First-principles data

We ran r2SCAN meta-GGA on 193Ir Mössbauer spectroscopy of Y2Ir12Si7 (No. 147) and found that its site-averaged isomer shift δ_IS (rel. to Ir metal) is -0.36 mm/s.
When 193Ir Mössbauer spectroscopy of LaIr6Ge3Si (No. 187) is calculated with r2SCAN meta-GGA, the site-averaged isomer shift δ_IS (rel. to Ir metal) is -0.91 mm/s.
When the 193Ir Mössbauer spectrum of TiNb4Ir5 (P4/mmm) is calculated with r2SCAN meta-GGA, the site-averaged isomer shift δ_IS (rel. to Ir metal) is 1.15 mm/s.
When the 193Ir Mössbauer spectrum of Hf2FeCoIr2Al2 (P-4m2) is calculated with r2SCAN meta-GGA, the site-averaged isomer shift δ_IS (rel. to Ir metal) is 1.00 mm/s.
We ran r2SCAN meta-GGA on 193Ir Mössbauer spectroscopy of Ti5VIr6 (No. 71) and found that its site-averaged isomer shift δ_IS (rel. to Ir metal) is 1.23 mm/s.
When 193Ir Mössbauer spectroscopy of Fe5RuIr6 (No. 71) is calculated with r2SCAN meta-GGA, the site-averaged isomer shift δ_IS (rel. to Ir metal) is 0.61 mm/s.
We ran r2SCAN meta-GGA on 193Ir Mössbauer spectroscopy of Y2Ir3Al5 (No. 36) and found that its site-averaged isomer shift δ_IS (rel. to Ir metal) is 1.38 mm/s.
When 193Ir Mössbauer spectroscopy of W2Fe3Ir4 (No. 12) is calculated with r2SCAN meta-GGA, the site-averaged isomer shift δ_IS (rel. to Ir metal) is 0.85 mm/s.
When 193Ir Mössbauer spectroscopy of Mg2VIr3 (No. 65) is calculated with r2SCAN meta-GGA, the site-averaged isomer shift δ_IS (rel. to Ir metal) is 0.38 mm/s.
When 193Ir Mössbauer spectroscopy of ScIr5Al4 (No. 123) is calculated with r2SCAN meta-GGA, the site-averaged isomer shift δ_IS (rel. to Ir metal) is -0.10 mm/s.
When 193Ir Mössbauer spectroscopy of La2MnIr4Si3 (No. 115) is calculated with r2SCAN meta-GGA, the site-averaged isomer shift δ_IS (rel. to Ir metal) is 0.73 mm/s.
We ran r2SCAN meta-GGA on the 193Ir Mössbauer spectrum of Ca2Ir3PdSn4 (P-4m2) and found that its site-averaged isomer shift δ_IS (rel. to Ir metal) is 0.12 mm/s.